Simulation summary

tetragonal SrHfAu$_{2}$ (P4/mmm, No. 123), on the lattice of SrHfPd2 by r²SCAN → average nearest-neighbor distance 2.949 Å, avg. NN distance at the Au site (5 neighbors) 2.868 Å
monoclinic TlLiCd$_{3}$O$_{4}$ (Cm, No. 8), on the lattice of CsLiCd3O4 by HSE → average nearest-neighbor distance 2.171 Å, avg. NN distance at the Tl site (6 neighbors) 2.931 Å